{"compound": "Fe2Co2PdNi3", "space_group": "Pmm2", "system": "+2% biaxial strain in the (001) plane", "method": "DFT-PBEsol", "cell volume per atom [Å³/atom]": 11}
{"compound": "ordered AlP0.5As0.5", "space_group": "P3m1", "system": "biaxially strained by +1.5% in the (0001) plane", "method": "DFT-PBEsol", "cell volume per atom [Å³/atom]": 22}
{"compound": "ordered Hg0.5Zn0.5Te", "space_group": "R3m", "method": "DFT (LDA)", "cell volume per atom [Å³/atom]": 30}
{"compound": "MoGeSi", "space_group": "Fdd2", "method": "DFT-PBEsol", "cell volume per atom [Å³/atom]": 14}